First-principles data

Zr2Al in I4/mcm, No. 140 / PBE / density of states within about 0.2 eV of the Fermi energy: 1.125 states/eV per atom